crystal & functional & remark & result \\
\hline
the reaction cyclo[CH2CH2CH2CH2CH2]* → cyclo[CH2CH2CH2CH2CH]* + H* on Mo(110) & RPBE//rev-vdW-DF2 & the reactant is unbound in this method, so this means little & forward barrier E_a,fwd, referenced to the adsorbed reactant 0.93 eV \\
Σ3 [1-10] (55-4)/(-1-18) asymmetrical tilt grain boundary in bcc tungsten & PBEsol+SOC + Landauer transport & the same calculation in r2SCAN missed its lab check & resistance–area product (RA) 1.42 fΩ m²; average probability that an electron coming from the (55-4) grain is reflected 52.5 %; average probability that an electron coming from the (-1-18) grain is reflected 54.0 %; area-normalised Landauer conductance, G/A 0.3744 ×10¹⁵ S/m² \\
(-7 -4 5)/(1 -2 1) asymmetric boundary (misorientation angle 90°) in CuAl2 (θ) & LAK + Landauer transport & the same calculation in r2SCAN missed its lab check on pure metals' clean boundaries & resistance–area product (RA) 0.889 fΩ m²; average probability that an electron coming from the (-7 -4 5) grain is reflected 45.9 %; average probability that an electron coming from the (1 -2 1) grain is reflected 44.9 %; area-normalised Landauer conductance, G/A 0.5110 ×10¹⁵ S/m² \\
gas-phase reaction MoO2Br2 + NH3 → MoO2Br(NH2) + HBr & r2SCAN-D4//PBE0-D3(BJ) & not checked against measurements; the barrier from the reactants' complex may be much higher & apparent enthalpy barrier of the single step at 298 K, relative to infinitely separated reactants 63.1 kJ/mol \\